Computed values

Calculations on GaCrVO4Cl (C2/m) with r²SCAN+U yield a mass density of 4.61 g cm⁻³ and an energy above the lowest-energy combination of other phases of 127 meV per atom.
With r²SCAN, we obtain for MnFeCo4AlSi (P4/mmm) a net spin moment of 1.25 Bohr magnetons per atom.
Calculations on Zn(OH)2·H2O (P1) with r²SCAN yield a modulus of elasticity of 34 GPa.
Calculations on cubic perovskite barium ruthenate with r²SCAN yield a mass density of 7.35 g cm⁻³, an energy above the lowest-energy combination of other phases of 31 meV per atom, a cohesion energy of 5.39 eV per atom and an electronic DOS g(EF) of 0.25 per eV per atom.